1. (100) surface of silicon, initially bare with p(2×2) buckled dimers, after addition of 10.2 chlorine atoms per square nanometer, one impact of a neutral 35 eV Ar atom, incident along the normal, aimed at a point 0.1 Å from the middle of the widest gap between the top atoms, on a line that passes 0.29 Å from Cl 1.1 Å below the top and 0.60 Å from Si 3.0 Å below the top, slab at 0 K, at the moment of the greatest force on the projectile: r²SCAN (remark: not checked against measurements; one trajectory, not a mean) E_pot relative to the resting slab plus the isolated projectile 18.14 eV
2. fluorinated (-111) facet of m-HfO2 carrying 18.3 F per nm², one impact of a neutral 50 eV Kr atom, incident along the normal, on a line that passes 1.14 Å from F 1.0 Å above the top and 1.30 Å from Hf 0.5 Å below the top, slab at 0 K, at the moment of the greatest force on the projectile: PBEsol on r2SCAN geometries (remark: not checked against measurements; one trajectory, not a mean) E_pot relative to the resting slab plus the isolated projectile 19.52 eV
3. amorphous SiO2 with 4.1 Si-CH3 per nm², one impact of a neutral 35 eV Ar atom, incident along the normal, on a line that passes 0.98 Å from H 1.2 Å above the top and 1.54 Å from H 1.4 Å above the top, slab at 0 K, at the moment of the greatest force on the projectile: PBEsol on r2SCAN geometries (remark: not checked against measurements; one trajectory, not a mean; a learned potential made the glass) E_pot relative to the resting slab plus the isolated projectile 10.27 eV